As1 O4 P1 in P21, No. 4
functional: HSE06
computed smallest valence-to-conduction band separation at the same k-point: 5.90 eV
ρ_calc: 3.50 g/cc
decomposition energy (negative if stable): 13 meV atom⁻¹

Na2MnTeO6 in R3
functional: r2SCAN+U
remark: the magnetic order is undecided
largest atomic magnetic moment: 2.64 μB
spontaneous magnetization: 0.29 T
energy of the lowest non-ferromagnetic order relative to the ferromagnetic state: 0.0 meV per magnetic atom